Formula	Symmetry	Theory	Remark	Result
bct In(110)/cubic Laves phase YRh₂(100) junction	-	r2SCAN+rVV10	-	work per unit area to separate the interface into two free surfaces 2.99 J m-2; shortest nearest-neighbour distance across the interface 2.60 Å; contact potential 0.381 eV
hexagonal MoTe₂(0001)/trigonal SnS₂(0001) junction	-	r2SCAN+rVV10	-	work per unit area to separate the interface into two free surfaces 0.304 J m-2; shortest nearest-neighbour distance across the interface 3.80 Å; dipole potential step across the interface -0.569 eV
Fm-3m GeTe(110) on Ama2 Sr2SnS4(100)	-	r2SCAN+rVV10 with HSE06 band edges	-	band offset VBM(film) − VBM(substrate) 2.41 eV; band offset CBM(film) − CBM(substrate) -0.897 eV
rhombohedral YOF(011̄2)/NaCl-type LiI(110) junction, coincidence cell 3	-	r2SCAN+rVV10	-	work per unit area to separate the interface into two free surfaces 0.521 J m-2; shortest nearest-neighbour distance across the interface 1.78 Å; dipole potential step across the interface -0.853 eV
body-centered cubic Na(110)/tetragonal Nb₅Si₃(101) junction	-	r2SCAN+rVV10	-	work per unit area to separate the interface into two free surfaces 1.28 J m-2; shortest nearest-neighbour distance across the interface 2.86 Å; contact potential -1.06 eV
Fd-3m MgSc2S4(100) on P4/nmm SnO(001)	-	r2SCAN+rVV10 with HSE06 band edges	-	band offset VBM(film) − VBM(substrate) -2.39 eV; band offset CBM(film) − CBM(substrate) -0.0250 eV
orthorhombic LaInO₃(110)/hexagonal MoSe₂(0001) junction	-	r2SCAN+rVV10	-	work per unit area to separate the interface into two free surfaces 0.357 J m-2; shortest nearest-neighbour distance across the interface 3.17 Å; dipole potential step across the interface -0.305 eV
Fm-3m YSb(100) on Fm-3m ErSb(100)	-	r2SCAN+rVV10	-	work per unit area to separate the interface into two free surfaces 1.50 J m-2; shortest nearest-neighbour distance across the interface 3.08 Å; contact potential -0.0450 eV
Ti₅Si₂Sb₂	Cmce	r2SCAN+rVV10	-	calculated bandgap 0.0 eV
Mo(100)/single-layer TiS₃ contact	-	r2SCAN+rVV10	the sheet didn't stay whole	energy per unit area to separate the interface into unrelaxed slabs 7.10 J m-2; interlayer distance 1.62 Å; WF of the contact 3.89 eV; change in E_vac after adding the 2D layer 0.936 eV
GaN/a-Ba₂Y₂O₅ interface	-	r2SCAN with hybrid band edges	a learned potential made the glass	hole injection barrier 0.261 eV
hexagonal InGaO₃(0001)/chalcopyrite CuBS₂(101) junction	-	r2SCAN+rVV10	-	work per unit area to separate the interface into two free surfaces 0.765 J m-2; shortest nearest-neighbour distance across the interface 1.89 Å; dipole potential step across the interface 1.42 eV
orthorhombic ScAlN₂(010) [wurtzite (10-10)]/rhombohedral SrZrN₂(101̄4) junction	-	r2SCAN+rVV10	-	work per unit area to separate the interface into two free surfaces 1.48 J m-2; shortest nearest-neighbour distance across the interface 2.28 Å; dipole potential step across the interface 0.572 eV
GaN/a-GaTaO₄ interface	-	r2SCAN with hybrid band edges	a learned potential made the glass; this method failed a lab check: barrier for electrons	electron injection barrier 1.71 eV
P4132 Mo3Al2C(100) on Fm-3m MgO(100)	-	r2SCAN+rVV10	this method failed a lab check: work of separation	work per unit area to separate the interface into two free surfaces 1.61 J m-2
cubic SrTe(100)/hexagonal MoTe₂(0001) interface	-	r2SCAN+rVV10 with HSE06 band edges	-	band offset VBM(film) − VBM(substrate) 0.366 eV; band offset CBM(film) − CBM(substrate) 1.36 eV